At the r2SCAN+rVV10 level, a parallel bilayer of CdI2-type ZnBr2 on SnS2 in AbC AbC stacking (sites lettered from the bottom, anions in capitals, strained to a common lattice) (remark: not checked against measurements) shows a van der Waals gap (distance between facing atomic planes) of 3.194 angstrom, a potential step (top vacuum minus bottom vacuum) of 103.0 mV, an interlayer shear mode (SM) frequency for rigid layers of 15.6 cm^-1, an out-of-plane rigid-layer mode frequency of 29.9 cm^-1 and a Δn<sub>e</sub> transferred from the lower to the upper layer of -2.98 ×10¹² cm⁻². At the LDA level, a bilayer of WSiGeN4 (N-Si-N-W-N-Ge-N from the bottom) on WSiGeN4 (N-Ge-N-W-N-Si-N from the bottom) in AbBcBbA BcCaCcB stacking (sites lettered from the bottom, anions in capitals) (remark: not checked against measurements) shows a van der Waals gap (distance between facing atomic planes) of 2.985 angstrom, a potential step (top vacuum minus bottom vacuum) of 172.2 mV, an interlayer shear mode (SM) frequency for rigid layers of 14.2 cm^-1, an out-of-plane rigid-layer mode frequency of 22.3 cm^-1 and an average electrostatic potential at the top-layer atoms relative to the bottom-layer atoms of 167.9 mV. According to r2SCAN+rVV10, an antiparallel bilayer of H-WTe2 on GaS in AbbA BaB stacking (sites lettered from the bottom, anions in capitals, strained to a common lattice) (remark: not checked against measurements) has a van der Waals gap (distance between facing atomic planes) of 3.410 angstrom, a potential step (top vacuum minus bottom vacuum) of -9.4 mV, an interlayer shear mode (SM) frequency for rigid layers of 14.8 cm^-1, an out-of-plane rigid-layer mode frequency of 26.5 cm^-1 and a Δn<sub>e</sub> transferred from the lower to the upper layer of -0.34 ×10¹² cm⁻². According to optB86b-vdW, double-layer MoSSe with AbA BcB stacking order and Se-terminated outer surfaces (planes Se, Mo, S, S, Mo, Se) (under a vertical pressure of 4 GPa, sites lettered from the bottom, anions in capitals) (remark: not checked against measurements; sensitive to the choice of valence shells) has a van der Waals gap (distance between facing atomic planes) of 2.671 angstrom. At the r2SCAN+rVV10 level, a bilayer of α-In2Se3-type In2Te3 (fourfold side up) on α-In2Se3-type In2Te3 (fourfold side down) in AbBcA BcAaB stacking (sites lettered from the bottom, anions in capitals) (remark: not checked against measurements; a layer's own planes slip at some shifts, so it may keep its form only by symmetry) shows a van der Waals gap (distance between facing atomic planes) of 3.169 angstrom, an interlayer shear mode (SM) frequency for rigid layers of 12.3 cm^-1 and an out-of-plane rigid-layer mode frequency of 17.1 cm^-1. At the r2SCAN+rVV10 level, a bilayer of H-MoSeTe (Se-Mo-Te from the bottom) on H-MoSeTe (Te-Mo-Se from the bottom) in AbA BaB stacking (sites lettered from the bottom, anions in capitals) (remark: not checked against measurements) shows a van der Waals gap (distance between facing atomic planes) of 3.211 angstrom, an interlayer shear mode (SM) frequency for rigid layers of 14.9 cm^-1 and an out-of-plane rigid-layer mode frequency of 28.3 cm^-1. According to optB86b-vdW, AbC/AbC-stacked PtSSe over ZrS<sub>2</sub> (Se, Pt and S planes from the bottom up) (sites lettered from the bottom, anions in capitals, strained to a common lattice) (remark: not checked against measurements; sensitive to the choice of valence shells) has a van der Waals gap (distance between facing atomic planes) of 2.900 angstrom. At the rev-vdW-DF2 level, a bilayer of ZrSSe (Se-Zr-S from the bottom) on ZrSSe (S-Zr-Se from the bottom) in AbC AbC stacking (sites lettered from the bottom, anions in capitals) (remark: not checked against measurements; sensitive to the choice of valence shells) shows a van der Waals gap (distance between facing atomic planes) of 2.968 angstrom. According to r2SCAN+rVV10, a bilayer of GaSe-type Ga2SSe (S-Ga-Ga-Se from the bottom) in AbbA BccB stacking (sites lettered from the bottom, anions in capitals) has a van der Waals gap (distance between facing atomic planes) of 3.249 angstrom, an interlayer shear mode (SM) frequency for rigid layers of 14.4 cm^-1 and an out-of-plane rigid-layer mode frequency of 26.3 cm^-1. At the LDA level, a 2-QL Al<sub>2</sub>Se<sub>3</sub> film (α-In<sub>2</sub>Se<sub>3</sub> prototype) with AcBbA–BcCaB stacking and a tetrahedral–tetrahedral interface (sites lettered from the bottom, anions in capitals) (remark: not checked against measurements) shows a van der Waals gap (distance between facing atomic planes) of 3.200 angstrom, a potential step (top vacuum minus bottom vacuum) of 7.7 mV, an interlayer shear mode (SM) frequency for rigid layers of 13.1 cm^-1, an out-of-plane rigid-layer mode frequency of 25.1 cm^-1 and an average electrostatic potential at the top-layer atoms relative to the bottom-layer atoms of 3.2 mV.